Simulation summary

formula & system & method & top filled electronic level, measured from the vacuum level on the side where the atom sits [eV] & ε_LUMO relative to E_vac on the atom's side [eV] \\
\hline
single Zr atom on freestanding 1H-MoSe2 monolayer with two adjacent Se column vacancies (four Se atoms missing) & adsorption site, 77-atom periodic sheet & HSE06+rVV10 on r2SCAN+rVV10 geometries & -5.29 & -4.45 \\
Pb adatom on a free-standing 1H-WS2 monolayer with a nearest-neighbour S divacancy in the top layer & adsorbed from above, 79-atom sheet supercell & r2SCAN+rVV10 & -5.18 & -4.70 \\